Calculated properties

Calculations on Nb on Hf's site next to interstitial N in monoclinic HfO2 (P21/c) (charge +1, spin 1/2, about C1 symmetry, nucleus: O with 1 N at 1.33 Å, 1 Nb at 2.03 Å and 2 Hf at 2.52 to 2.75 Å, part of the defect, 1.33 Å from the atom with the most spin) with HSE06 hybrid DFT (remark: this charge is never the stable one) yield a principal ¹⁷O hyperfine value (smallest in size) of 26.0 MHz, a principal ¹⁷O hyperfine value (middle in size) of 33.0 MHz, a principal ¹⁷O hyperfine value (largest in size) of -156 MHz and a core-polarization part of the isotropic ¹⁷O hyperfine coupling of 53.1 MHz.
Calculations on the (Ga_Al + Mg_Al) complex in theta-aluminum oxide (charge 0, spin 1/2, on the Al site with 4 O at a mean 1.77 Å and the Al site with 6 O at a mean 1.93 Å, about C1 symmetry, nucleus: O with 3 Al at 1.76 to 1.90 Å, 2.92 Å from the atom with the most spin) with HSE06 hybrid DFT (remark: HSE06, which gave the structure, may spread the hole too far) yield a principal ¹⁷O hyperfine value (smallest in size) of 0.28 MHz, a principal ¹⁷O hyperfine value (middle in size) of 0.36 MHz, a principal ¹⁷O hyperfine value (largest in size) of -20.9 MHz and a core-polarization part of the isotropic ¹⁷O hyperfine coupling of 5.69 MHz.